## ordered Ga₀.₅Al₀.₅P₀.₇₅Sb₀.₂₅ in C2, 3 GPa
DFT-HSE06 results
calculated band gap: 1.7 eV

## zinc-blende CdTe, 2 GPa
DFT (LDA) results
calculated band gap: 0.8 eV
lab value: CdTe (F-43m) at ambient pressure: band gap 1.56 eV (bulk)

## ordered Ga₀.₂₅Al₀.₇₅P₀.₅Sb₀.₅ in P-4m2, [001] axis strained uniaxially by +1%
r²SCAN+D4+SOC results
calculated band gap: 0.9 eV

## MgTe in R3m, -0.5% biaxial strain in the (0001) plane
DFT-HSE06 results
calculated band gap: 3.3 eV
lab value: unstrained MgTe (zincblende, F-43m): band gap 3.4 eV (direct, low temperature)

## Ba₂HgAuAs₂ in P-6m2
r²SCAN+SOC results
calculated band gap: 0.0 eV

## GaAl2BN4 in I-4, at 4 GPa
M05 results
calculated band gap: 5.2 eV

## Hf₃ZrCN₃ in Pm-3m, (110) plane strained biaxially by +1.6%
WC results
calculated band gap: 0.0 eV

## Zn₃S₂Se in R3m
DSH results
calculated band gap: 3.3 eV